We ran G0W0@ωB97X-D3(BJ)//ωB97X-D3(BJ) on gaseous Mo(NtBu)(NMe2)2 (name: (tert-butylimido)bis(dimethylamido)molybdenum) (remark: not checked against measurements; a ground state's spin is unsure) and found that its binding energy of occupied level 1 (counted from the highest, with levels of like energy grouped) is 5.7 eV, its binding energy of occupied level 2 (counted from the highest, with levels of like energy grouped) is 8.1 eV, its binding energy of occupied level 3 (counted from the highest, with levels of like energy grouped) is 8.9 eV, its binding energy of occupied level 4 (counted from the highest, with levels of like energy grouped) is 9.1 eV, its binding energy of occupied level 5 (counted from the highest, with levels of like energy grouped) is 9.5 eV and its binding energy of occupied level 6 (counted from the highest, with levels of like energy grouped) is 11.4 eV.

We ran G0W0@ωB97X-D3(BJ)//ωB97X-D3(BJ) on gaseous WCl5(NiPr2) (name: pentachloro(diisopropylamido)tungsten) (remark: not checked against measurements) and found that its binding energy of occupied level 1 (counted from the highest, with levels of like energy grouped) is 9.8 eV, its binding energy of occupied level 2 (counted from the highest, with levels of like energy grouped) is 10.3 eV, its binding energy of occupied level 3 (counted from the highest, with levels of like energy grouped) is 10.6 eV, its binding energy of occupied level 4 (counted from the highest, with levels of like energy grouped) is 11.0 eV, its binding energy of occupied level 5 (counted from the highest, with levels of like energy grouped) is 11.2 eV and its binding energy of occupied level 6 (counted from the highest, with levels of like energy grouped) is 11.9 eV.

We ran G0W0@ωB97X-D3(BJ)//ωB97X-D3(BJ) on gaseous YCl3 (name: yttrium trichloride) (remark: not checked against measurements) and found that its binding energy of occupied level 1 (counted from the highest, with levels of like energy grouped) is 11.7 eV, its binding energy of occupied level 2 (counted from the highest, with levels of like energy grouped) is 12.0 eV, its binding energy of occupied level 3 (counted from the highest, with levels of like energy grouped) is 12.6 eV, its binding energy of occupied level 4 (counted from the highest, with levels of like energy grouped) is 13.1 eV, its binding energy of occupied level 5 (counted from the highest, with levels of like energy grouped) is 24.1 eV and its binding energy of occupied level 6 (counted from the highest, with levels of like energy grouped) is 24.3 eV.

When gaseous IrF(CO)3 (name: tricarbonylfluoroiridium) is calculated with G0W0@ωB97X-D3(BJ)//ωB97X-D3(BJ) (remark: not checked against measurements), the binding energy of occupied level 1 (counted from the highest, with levels of like energy grouped) is 9.1 eV, the binding energy of occupied level 2 (counted from the highest, with levels of like energy grouped) is 9.6 eV, the binding energy of occupied level 3 (counted from the highest, with levels of like energy grouped) is 10.4 eV, the binding energy of occupied level 4 (counted from the highest, with levels of like energy grouped) is 10.6 eV, the binding energy of occupied level 5 (counted from the highest, with levels of like energy grouped) is 13.0 eV and the binding energy of occupied level 6 (counted from the highest, with levels of like energy grouped) is 13.3 eV.

When gaseous InMe(OEt) (name: ethoxo(methyl)indium) is calculated with G0W0@ωB97X-D3(BJ)//ωB97X-D3(BJ) (remark: not checked against measurements), the binding energy of occupied level 1 (counted from the highest, with levels of like energy grouped) is 7.6 eV, the binding energy of occupied level 2 (counted from the highest, with levels of like energy grouped) is 9.4 eV, the binding energy of occupied level 3 (counted from the highest, with levels of like energy grouped) is 9.5 eV, the binding energy of occupied level 4 (counted from the highest, with levels of like energy grouped) is 10.0 eV, the binding energy of occupied level 5 (counted from the highest, with levels of like energy grouped) is 11.0 eV and the binding energy of occupied level 6 (counted from the highest, with levels of like energy grouped) is 11.7 eV.

We ran G0W0@ωB97X-D3(BJ)//ωB97X-D3(BJ) on gaseous InMe(NMe2)2 (name: bis(dimethylamido)(methyl)indium) and found that its binding energy of occupied level 1 (counted from the highest, with levels of like energy grouped) is 7.6 eV.

When gaseous CuCl (name: copper monochloride) is calculated with G0W0@ωB97X-D3(BJ)//ωB97X-D3(BJ) (remark: not checked against measurements), the binding energy of occupied level 1 (counted from the highest, with levels of like energy grouped) is 10.0 eV, the binding energy of occupied level 2 (counted from the highest, with levels of like energy grouped) is 10.2 eV, the binding energy of occupied level 3 (counted from the highest, with levels of like energy grouped) is 11.3 eV, the binding energy of occupied level 4 (counted from the highest, with levels of like energy grouped) is 11.9 eV, the binding energy of occupied level 5 (counted from the highest, with levels of like energy grouped) is 12.5 eV and the binding energy of occupied level 6 (counted from the highest, with levels of like energy grouped) is 23.2 eV.

When gaseous WOI2 (name: diiodooxotungsten) is calculated with G0W0@ωB97X-D3(BJ)//ωB97X-D3(BJ) (remark: not checked against measurements), the binding energy of occupied level 1 (counted from the highest, with levels of like energy grouped) is 8.3 eV, the binding energy of occupied level 2 (counted from the highest, with levels of like energy grouped) is 9.6 eV, the binding energy of occupied level 3 (counted from the highest, with levels of like energy grouped) is 10.2 eV, the binding energy of occupied level 4 (counted from the highest, with levels of like energy grouped) is 10.5 eV, the binding energy of occupied level 5 (counted from the highest, with levels of like energy grouped) is 10.7 eV and the binding energy of occupied level 6 (counted from the highest, with levels of like energy grouped) is 10.7 eV.

We ran G0W0@ωB97X-D3(BJ)//ωB97X-D3(BJ) on gaseous Mo(PH3) (name: (phosphine)molybdenum) (remark: not checked against measurements; a species has a lower, rearranged form) and found that its binding energy of occupied level 1 (counted from the highest, with levels of like energy grouped) is 5.6 eV, its binding energy of occupied level 2 (counted from the highest, with levels of like energy grouped) is 7.5 eV, its binding energy of occupied level 3 (counted from the highest, with levels of like energy grouped) is 7.9 eV, its binding energy of occupied level 4 (counted from the highest, with levels of like energy grouped) is 11.6 eV, its binding energy of occupied level 5 (counted from the highest, with levels of like energy grouped) is 12.3 eV and its binding energy of occupied level 6 (counted from the highest, with levels of like energy grouped) is 14.6 eV.

We ran G0W0@ωB97X-D3(BJ)//ωB97X-D3(BJ) on gaseous MoO2Et (name: ethyldioxomolybdenum) (remark: not checked against measurements) and found that its binding energy of occupied level 1 (counted from the highest, with levels of like energy grouped) is 8.4 eV, its binding energy of occupied level 2 (counted from the highest, with levels of like energy grouped) is 10.3 eV, its binding energy of occupied level 3 (counted from the highest, with levels of like energy grouped) is 10.7 eV, its binding energy of occupied level 4 (counted from the highest, with levels of like energy grouped) is 11.5 eV, its binding energy of occupied level 5 (counted from the highest, with levels of like energy grouped) is 11.9 eV and its binding energy of occupied level 6 (counted from the highest, with levels of like energy grouped) is 12.1 eV.

When gaseous PtI4 (name: platinum tetraiodide) is calculated with G0W0@ωB97X-D3(BJ)//ωB97X-D3(BJ) (remark: not checked against measurements), the binding energy of occupied level 1 (counted from the highest, with levels of like energy grouped) is 8.9 eV, the binding energy of occupied level 2 (counted from the highest, with levels of like energy grouped) is 9.0 eV, the binding energy of occupied level 3 (counted from the highest, with levels of like energy grouped) is 9.1 eV, the binding energy of occupied level 4 (counted from the highest, with levels of like energy grouped) is 9.3 eV, the binding energy of occupied level 5 (counted from the highest, with levels of like energy grouped) is 9.3 eV and the binding energy of occupied level 6 (counted from the highest, with levels of like energy grouped) is 9.5 eV.

When gaseous Nb(NtBu)(OH)3 (name: (tert-butylimido)trihydroxoniobium) is calculated with G0W0@ωB97X-D3(BJ)//ωB97X-D3(BJ) (remark: not checked against measurements), the binding energy of occupied level 1 (counted from the highest, with levels of like energy grouped) is 9.5 eV, the binding energy of occupied level 2 (counted from the highest, with levels of like energy grouped) is 11.2 eV, the binding energy of occupied level 3 (counted from the highest, with levels of like energy grouped) is 11.4 eV, the binding energy of occupied level 4 (counted from the highest, with levels of like energy grouped) is 12.0 eV, the binding energy of occupied level 5 (counted from the highest, with levels of like energy grouped) is 12.4 eV and the binding energy of occupied level 6 (counted from the highest, with levels of like energy grouped) is 12.8 eV.